DFT results

Task: estimate the r²SCAN+rVV10 result for the reaction O-[C3H9Si]* + Mo(NMe2)4 → O-Mo(NMe2)3* + [C3H9Si]NMe2 (Mo(NMe2)4 = tetrakis(dimethylamido)molybdenum) at a full inhibitor layer of (dimethylamino)trimethylsilane (bound by SiMe3(NMe2) + H* → SiC3H9* + C2H7N; 2.8 per nm²), less one molecule per cell, on a-SiO2 (4.1 OH/nm²) (1.45 nm² cell) (remark: not checked against measurements; from a constrained structure, not a true saddle; one patch of a glass that a learned potential made; the slab has a lower form).
Answer: ΔE‡ relative to the separated reactants 1.47 eV and surface reaction barrier starting from the adsorbed state 2.17 eV

Q: What does r²SCAN+rVV10 on rev-vdW-DF2 geometries give for an ordered monolayer of the thiol C18H38S (R-SH → RS* + ½ H2, R = octadecyl) on unmodified platinum (111) (4.28 molecules per nm², 2 per cell) (remark: this kind of calculation missed its lab check; such changes were mostly too negative)?
A: The coating-induced work function change is -2.24 eV.

Q: What does LAK on r²SCAN geometries give for an O atom (bonded to 2 In and 2 Zn at 1.93 to 2.28 Å) in a-InGaZnO4 at a low density of 5.24 g/cm³ (defect-free, quenched sample 3) (remark: such values missed their lab check; a learned potential made the glass)?
A: The C_Q(¹⁷O) is -2.11 MHz.

Task: estimate the ωB97M-V//r²SCAN+rVV10 result for the etch reaction SnF4(s) + H2(g) → SnHF3(g) + HF(g) of bulk solid phase of SnF4 in I4/mmm (remark: only r2SCAN+rVV10 has a lab check's verdict).
Answer: overall reaction energy, normalised to the number of atoms removed 1.96 eV

Task: estimate the PBEsol (partly with r²SCAN force constants) + T-matrix and Boltzmann transport result for interstitial Zn in beta-Si3N4 in P63/m (charge +2, no free-carrier scattering, 1e20 defects/cm³) (remark: the same calculation in r2SCAN missed its lab check on dopants that give free carriers; the defect's scattering is probably a little low; this method makes the pure crystal's conductivity far too high; rough, as an atom is too loosely held to be harmonic).
Answer: mean phonon relaxation rate due to defect scattering at 2 THz 1.1 ns⁻¹, mean phonon relaxation rate due to defect scattering at 3 THz 7.9 ns⁻¹, mean phonon relaxation rate due to defect scattering at 4 THz 150 ns⁻¹, mean phonon relaxation rate due to defect scattering at 6 THz 39 ns⁻¹, mean phonon relaxation rate due to defect scattering at 8 THz 51 ns⁻¹ and mean phonon relaxation rate due to defect scattering at 12 THz 57 ns⁻¹

Task: estimate the PBE0-D3(BJ)/SMD//B3LYP-D4 result for the aqueous cleavage of the Si-O bond of Si(OH)-O at a corner of the prism Si6O9, on the edge between its two triangles, whose other corners bear H (a cluster model of SiO2) by HF2⁻ (3 further explicit waters, etchant at 1 mol/L, associative path) (remark: this method missed its lab check).
Answer: largest free energy barrier at 25 °C measured from the reactants or any preceding minimum 65.0 kJ/mol and per-bond log10 TST rate (rate in s⁻¹) for 1 M etchant at T = 25 °C 1.4

Q: What does rev-vdW-DF2 give for AlHI on Al-terminated RuAl(100)?
A: The net Bader charge of the adsorbate is -1.02 e, the Δφ on adsorption at 1.07 nm² per adsorbate is 0.63 eV and the harmonic ν_max of the adsorbate is 1306 cm-1.

Task: estimate the optB88-vdW//rev-vdW-DF2 result for the elementary step SiHBr* + * → SiBr* + H* on tetragonal MoSi2(112) with Si termination (remark: not checked against measurements; the surface itself rearranges).
Answer: reaction energy relative to isolated adsorbed species, without coadsorbate interactions -0.08 eV

Task: estimate the RPBE-D3//r²SCAN+rVV10 result for RuCpEt(CO)2 adsorbed on amorphous Si2N2O with 1.7 NH2, 3.4 OH and 3.4 NH per nm² (coverage 0.85 per nm², intact) (remark: not checked against measurements; one small patch, and a learned potential made the glass; the surface is metastable, as it has a lower form).
Answer: adsorption energy (negative if bound) -0.81 eV

Q: What does ωB97M-V//ωB97X-D3(BJ) give for the gas-phase dissociative electron attachment e⁻ + Rh(hfac)(CO) → Rh(CO)⁻ + hfac (hfac: hexafluoroacetylacetonato) (remark: not checked against measurements)?
A: The thermodynamic threshold energy at 0 K is 2.73 eV.

Q: What does optB88-vdW//rev-vdW-DF2 give for ZnI2 in I41/acd (remark: not checked against measurements)?
A: The E_f (from solid Zn and I₂ gas) is -0.91 eV/atom.

Q: What does r²SCAN+rVV10 with HSE06 band edges give for La on Sb's site in rhombohedral Sb2Te3 in R-3m (in the growth that favours it most, with chemical potentials relative to the elements of -4.46 eV for La and 0 eV for Sb) (remark: an unsure finite-size correction; not checked against measurements)?
A: The formation energy in the 0 charge state with the Fermi level at the valence band maximum is 0.82 eV and the defect formation energy at mid-gap is 0.82 eV.

Q: What does ωB97M-V//ωB97X-D3(BJ) give for the reactant complex of the gas-phase reaction Si(CH3)2(N(CH3)2)2 + Si(OH)(NH2)3 → Si(CH3)2(N(CH3)2)(OSi(NH2)3) + HN(CH3)2 (singlet; second reactant: a molecular model of a silanol on nitride; surface modeled: silicon nitride) (remark: not checked against measurements)?
A: The relative enthalpy ΔH at 298 K (isolated reactants taken as zero) is -35.6 kJ/mol.

Q: What does transition-state theory on r²SCAN+rVV10 give for the reaction CoCp(CO)2 → Co(C5H5)(CO)* + CO* (CoCp(CO)2 = dicarbonyl(cyclopentadienyl)cobalt) at a full inhibitor layer of acetylacetone (enol) (bound by Hacac → C5H7O2* + ½ H2; 2.5 per nm²) on bare Ru(0001) slab (1.57 nm² cell, gas at 10 Pa) (remark: not checked against measurements; from a constrained structure, not a true saddle; the inhibitors move aside, over an unknown barrier; the top may be a constrained point on the way into the layer; with estimated vibrations)?
A: The log10 of the prefactor of the reaction from the adsorbed state in s⁻¹ at 250 °C is 12.0 and the decadic logarithm of the rate coefficient in s⁻¹ for reaction out of the adsorbed state at 250 °C is 3.4.

Q: What does RPBE//rev-vdW-DF2 give for the reaction acac* + H2O* → Hacac* + OH* on Ir(211) (Hacac: acetylacetone (enol), acac: acetylacetonate)?
A: The activation energy relative to the separately adsorbed reactants is 0.39 eV.

Q: What does PBE0-D3(BJ)//ωB97X-D3(BJ) give for the gas-phase ion-pair formation e⁻ + AlMe(nPr) → Al(nPr)⁺ + CH3⁻ + e⁻ (remark: not checked against measurements)?
A: The thermodynamic threshold energy at 0 K is 9.25 eV.

Task: estimate the r²SCAN+rVV10//rev-vdW-DF2 result for the dissociation of adsorbed Mo(PF3)3 into adsorbed Mo(PF3)2 and PF3 on the Si-terminated Mo3Si(110) surface (remark: this method puts whole depositions too far uphill).
Answer: reaction energy relative to isolated adsorbed species, without coadsorbate interactions 0.24 eV

Q: What does optB88-vdW//rev-vdW-DF2 give for CHCHCHCHCCH* → CHCHCHCCH* + CH* on Al-terminated θ-CuAl2(001) (remark: the same calculation in rev-vdW-DF2 missed its lab check; the surface itself rearranges)?
A: The transition-state energy relative to the adsorbed reactant is 1.16 eV.

Q: What does r²SCAN+rVV10//rev-vdW-DF2 give for Nb(N(CH3)2)3* dissociation to Nb(N(CH3)2)2* + N(CH3)2* on the Si termination of NbSi2(10-12) (remark: this method puts whole depositions too far uphill)?
A: The reaction energy relative to isolated adsorbed species, without coadsorbate interactions is -0.51 eV.

Task: estimate the TASK result for interstitial H near the interface of HfO2 on In-terminated InP(001) (0.1 Å into the amorphous HfO2 from interface 2, the lower cation-terminated (001) face of InP against HfO2, bonded to 1 O at charge +1, bonded to 1 O at charge -1) (remark: one site in one model; shallow levels aren't counted; includes a wider rearrangement of the stack; the H stays a proton, with its electrons on the stack's own atoms).
Answer: most stable defect charge state with the Fermi energy at the valence-band maximum of InP 1 e and stable charge state for the Fermi level at the InP conduction band minimum -1 e

Task: estimate the r²SCAN + a Boltzmann-Landauer line model result for a polycrystalline fcc Al interconnect line with a 1 nm nonconducting liner (trench twice as deep as wide, 295 K, diffuse walls, no grain boundaries) (remark: not checked against measurements; some of the line model's inputs missed their lab checks).
Answer: line resistance per unit length at 12 nm trench width 254 Ω/μm

Task: estimate the harmonic transition-state theory on r²SCAN+rVV10//rev-vdW-DF2 result for SiI2CH2CHCH2* → CH2CHCH2* + SiI2* on Si-terminated IrSi(011) (b < a < c) (remark: the same calculation in rev-vdW-DF2 missed its lab check on barriers).
Answer: log10(kf/s⁻¹) at 200 °C -1.8, log10(kf/s⁻¹) at 300 °C 1.0, log10(kf/s⁻¹) at 400 °C 3.0 and log10(k_rev/s⁻¹) at 300 °C, per site at unit coverages -3.5

Task: estimate the ωB97M-V//PBE0-D3(BJ) result for the gas-phase reaction Hf(NEtMe)(OMe)3 → HfH(OMe)3 + MeN=CHMe (remark: not checked against measurements; the saddle lies below the separated products).
Answer: ΔH‡_298K for a single step 162.0 kJ/mol, single-step Gibbs free energy barrier at 298 K and 1 bar 169 kJ/mol, single-step Gibbs free energy barrier at 500 K and 1 bar 172 kJ/mol and single-step Gibbs free energy barrier at 700 K and 1 bar 174 kJ/mol

Task: estimate the HISS result for a Si dangling bond (backed by two Si and one O) with added H near the interface of HfO2/SiO2 on Si(001) (0.6 Å into the Si from interface 1, the upper (001) face of Si against SiO2) (remark: one site in one model; a lower structure may be missing; the same calculation in HSE06 missed its lab check).
Answer: binding energy Eb referenced to an isolated H atom, positive for a bound state, with the defect charge unchanged at 0 3.60 eV, binding energy referenced to a single H atom in vacuum (p-type limit with EF at the Si VBM, positive for exothermic binding) 3.10 eV, H detachment energy to a free atom (electron chemical potential at Si midgap, positive if bound) 3.60 eV and binding energy referenced to a single H atom in vacuum (n-type limit with EF at the Si CBM, positive for exothermic binding) 3.60 eV